Simulation summary

crystal & space group & case & functional & remark & result \\
\hline
(110)-oriented Au$_2$IrMg$_3$ surface & P4/mmm & film thickness 11.0 Å & GGA-PBEsol & - & vacuum work function 4.27 eV \\
Cu$_2$AgAsSe$_2$S$_2$ & Fmm2 & - & r²SCAN & - & calculated energy gap 0.15 eV \\
cadmium dichloride & R-3m & free-standing 2D crystal, number of layers: 3 & rev-vdW-DF2 & doubtful & harmonic mean of the directional hole effective masses 4.486 m_e \\
4Ha-niobium(IV) selenide & - & substitutional Zn impurity at the Nb site (ZnNb) (site 1 of 3), 25% Zn-doped & r2SCAN+D3(BJ) & - & DOS within ~0.4 eV of E$_F$ 0.620 states/eV per atom \\